Task: estimate the PET-OMat-S (machine-learned potential) result for Al5As2Sb3 [R-3m] (+2% strain along [0001], no Poisson relaxation).
Answer: strain energy 1.808 meV/atom and axial stress under uniaxial loading (tensile positive) 1.298 GPa

Q: What does r²SCAN+SOC give for Ba4Zr3S10 [I4/mmm] (-3% uniaxial strain along [110])?
A: The strain energy is 6.874 meV/atom and the axial stress under uniaxial loading (tensile positive) is -2.791 GPa.

Q: What does PET-OMat-S (machine-learned potential) give for WNi7 [P-6m2] (+3% strain along [1-100], no Poisson relaxation)?
A: The strain energy is 10.43 meV/atom and the axial stress under uniaxial loading (tensile positive) is 9.551 GPa.

Task: estimate the EAM (force field) result for Ti3Al7 [C2/m] (-3.6% (001) biaxial strain, out-of-plane dimension fixed).
Answer: strain energy 46.04 meV/atom and average in-plane stress (tensile positive) -13.68 GPa